First-principles data

| compound | space group | system | functional | remark | defect donor level below the conduction band edge [eV] | trap depth of the deepest defect level, relative to the nearest band edge [eV] |
|---|---|---|---|---|---|---|
| Ti6Ga2O | Fm-3m | interstitial Ti | a hydrogen-like model (on r2SCAN's band mass) | a hydrogen-like estimate | 0.00 | 0.00 |